Q: What does r²SCAN+U+rVV10 give for monoclinic AuFe2I8Rb (space group C2/m, no. 12)?
A: The mean Bader atomic volume of rubidium is 31.5 Å³, the mean Bader atomic volume of iron is 14.8 Å³, the mean Bader atomic volume of gold is 23.3 Å³ and the mean Bader atomic volume of iodine is 48.3 Å³.

Task: estimate the r²SCAN+U result for cubic K2Mn2O12S3 (space group P2_13, no. 198).
Answer: mean Bader atomic volume of potassium 20.5 Å³, mean Bader atomic volume of manganese 10.0 Å³, mean Bader atomic volume of sulfur 3.5 Å³ and mean Bader atomic volume of oxygen 15.8 Å³

Q: What does r²SCAN+U give for monoclinic CuLa2O6Pt (space group P2_1/c, no. 14)?
A: The mean Bader atomic volume of lanthanum is 17.4 Å³, the mean Bader atomic volume of copper is 8.7 Å³, the mean Bader atomic volume of platinum is 12.2 Å³ and the mean Bader atomic volume of oxygen is 11.8 Å³.

Task: estimate the r²SCAN+U result for trigonal F6K2Mo (space group P-3m1, no. 164).
Answer: mean Bader atomic volume of potassium 18.7 Å³, mean Bader atomic volume of molybdenum 10.2 Å³ and mean Bader atomic volume of fluorine 14.7 Å³

Q: What does r2SCAN give for tetragonal AgBaPRu (space group P4/nmm, no. 129)?
A: The mean Bader atomic volume of barium is 27.9 Å³, the mean Bader atomic volume of ruthenium is 16.6 Å³, the mean Bader atomic volume of silver is 28.2 Å³ and the mean Bader atomic volume of phosphorus is 21.1 Å³.

Q: What does r²SCAN+rVV10 give for Sc(NH3)Cl3 (space group P-1)?
A: The mean Bader atomic volume of scandium is 9.5 Å³, the mean Bader atomic volume of nitrogen is 16.6 Å³, the mean Bader atomic volume of hydrogen is 3.7 Å³ and the mean Bader atomic volume of chlorine is 31.7 Å³.

Task: estimate the r2SCAN result for SmRe4Si2 (space group P42/mnm).
Answer: mean Bader atomic volume of samarium 16.2 Å³, mean Bader atomic volume of rhenium 17.6 Å³ and mean Bader atomic volume of silicon 13.3 Å³

Q: What does r2SCAN give for hexagonal Al9EuNi (space group P6_3/mmc, no. 194)?
A: The mean Bader atomic volume of europium is 21.0 Å³, the mean Bader atomic volume of nickel is 30.0 Å³ and the mean Bader atomic volume of aluminum is 15.9 Å³.